DFT results

compound, system, method, remark, result
bare TiN(100), "surface N atom (bonded to 5 Ti, and to Ru of the adsorbate; 0.1 Å below the adsorbate-free surface's top heavy atom) beside intact adsorbed (benzene)(1,3-cyclohexadiene)ruthenium, coverage 0.86 per nm²", PBEsol ΔSCF on r2SCAN+rVV10 geometries, "its lab check passed, but had no case like this; partly dissociated, with a bond stretched by over 18%", binding energy E_b of the nitrogen 1s level with respect to the Fermi energy after calibration to one experimental line 397.63 eV; XPS chemical shift of N 1s from the substrate component 0.19 eV
adsorbate-free Cu(111), "N atom (bonded to 2 H and N, and to Cu of the surface) of intact adsorbed MeNHNH2, at a coverage of 1.14/nm²", r2SCAN ΔSCF on r2SCAN+rVV10 geometries, "its lab check passed, but had no case like this", binding energy E_b of the nitrogen 1s level with respect to the Fermi energy after calibration to one experimental line 400.89 eV
monoclinic HfO₂(-111) hydroxylated to 2.3 bridged and 2.3 terminal OH groups/nm², "N atom (bonded to 2 C and Zr, and to Hf of the surface) of intact adsorbed ZrCp(NMe2)3, at a coverage of 0.76/nm²", PBEsol ΔSCF on r2SCAN+rVV10 geometries, "its lab check passed, but had no case like this", nitrogen 1s ionisation energy referred to the adsorbate-free surface's vacuum level after calibration against a single measured line 403.22 eV
bare β-Si3N4(0001), "surface N atom (bonded to 2 Si, and to Si of the adsorbate; 0.1 Å below the adsorbate-free surface's top heavy atom) beside reacted SiMe3Cl (split into C3H8Si (on N and Si), H (on N) and Cl (on Si)), coverage 0.67 per nm²", r2SCAN ΔSCF on r2SCAN+rVV10 geometries, "its lab check passed, but had no case like this; the surface is metastable, as it has a lower form; other products may be lower", "nitrogen 1s ionisation energy referred to the adsorbate-free surface's vacuum level after calibration against a single measured line 402.97 eV; XPS chemical shift of N 1s from the substrate component 0.33 eV; N 1s XPS shift due to initial-state effects, measured from the substrate's own peak 0.30 eV; core-hole screening contribution to the N 1s BE shift relative to the substrate signal 0.03 eV"
hydroxylated α-Al₂O₃(0001) slab carrying 15.3 bridging OH groups per square nanometer of surface, "N atom (bonded to 2 C and Zr) of intact adsorbed Zr(NMe2)4, at a coverage of 0.73/nm²", HSE06 ΔSCF on r2SCAN+rVV10 geometries, "its lab check passed, but had no case like this", nitrogen 1s ionisation energy referred to the adsorbate-free surface's vacuum level after calibration against a single measured line 401.50 eV
bare hexagonal La2O3(0001), "N atom (in C6H18HfN3; bonded to 2 C and Hf, and to La of the surface) of the adsorbed product of the step Hf(NMe2)4 → Hf(NMe2)3* + NMe2*, coverage 0.83 per nm²", r2SCAN ΔSCF on r2SCAN+rVV10 geometries, "its lab check passed, but had no case like this; the product may have lower forms; a little less sure, as it converged slowly", nitrogen 1s ionisation energy referred to the adsorbate-free surface's vacuum level after calibration against a single measured line 402.08 eV
"Ru(0001), with a quarter layer of O in hcp hollows (2×2)", "N atom (bonded to 2 C and Si) of intact adsorbed SiMe3(NMe2), coverage 0.99 per nm²", r2SCAN ΔSCF on r2SCAN+rVV10 geometries, "its lab check passed, but had no case like this", binding energy E_b of the nitrogen 1s level with respect to the Fermi energy after calibration to one experimental line 398.36 eV
bare NiAl (110) substrate, "N atom (bonded to 2 C and Zr, and to Al of the surface; one of 2 alike) of intact adsorbed Zr(NMe2)4, at a coverage of 1.08/nm²", PBEsol ΔSCF on r2SCAN+rVV10 geometries, "its lab check passed, but had no case like this", binding energy E_b of the nitrogen 1s level with respect to the Fermi energy after calibration to one experimental line 398.27 eV
OH-terminated α-cristobalite SiO₂(101) bearing 4.9 single Si–OH groups per square nanometer, "N atom (in C10H29N4Ta; bonded to H, 2 C and Ta; donating an H bond to O; one of 2 alike) of reacted Ta(NtBu)(NMe2)3 (turned into C10H29N4Ta (with H2 from the slab, on O)), at a coverage of 0.61/nm²", HSE06 ΔSCF on r2SCAN+rVV10 geometries, "its lab check passed, but had no case like this; other products may be lower", nitrogen 1s ionisation energy referred to the adsorbate-free surface's vacuum level after calibration against a single measured line 405.59 eV
clean CoSi₂(111) surface with Si–Co–Si trilayer termination, "N atom (in C2CoNO3; bonded to O and Co) of reacted Co(CO)3(NO) (split into C2CoNO3 (on Co and Si) and CO (on Co)), at a coverage of 0.91/nm²", PBEsol ΔSCF on r2SCAN+rVV10 geometries, "its lab check passed, but had no case like this; other products may be lower", binding energy E_b of the nitrogen 1s level with respect to the Fermi energy after calibration to one experimental line 400.54 eV
bare AlN (10-10) substrate, "surface N atom (bonded to 2 Al, and to Mo of the adsorbate; 0.1 Å above the adsorbate-free surface's top heavy atom) beside the adsorbed product of the step MoO2Cl2 → MoO2Cl* + Cl*, at a coverage of 1.08/nm²", r2SCAN ΔSCF on r2SCAN+rVV10 geometries, "its lab check passed, but had no case like this; the product may have lower forms", "nitrogen 1s ionisation energy referred to the adsorbate-free surface's vacuum level after calibration against a single measured line 401.69 eV; XPS chemical shift of N 1s from the substrate component 0.58 eV; N 1s XPS shift due to initial-state effects, measured from the substrate's own peak 0.85 eV; core-hole screening contribution to the N 1s BE shift relative to the substrate signal -0.27 eV"
bare MgO (100) substrate, "N atom (bonded to 2 H and C, and to Mg of the surface) of intact adsorbed aniline, at a coverage of 0.71/nm²", PBEsol ΔSCF on r2SCAN+rVV10 geometries, -, nitrogen 1s ionisation energy referred to the adsorbate-free surface's vacuum level after calibration against a single measured line 405.11 eV